Simulation summary

Calculations on an isolated Pt atom adsorbed at the B-type ledge of Ti(0001) (triangular microfacet geometry) with transition-state theory on r²SCAN+rVV10 with PBEsol's prefactor (remark: this method missed its lab check on barriers) yield a k_hop,down per path (T = 25 °C) of 1.1e-11 s⁻¹, a k_hop,down per path (T = 100 °C) of 5.2e-07 s⁻¹, a k_hop,down per path (T = 250 °C) of 0.11 s⁻¹ and a k_hop,down per path (T = 400 °C) of 99 s⁻¹.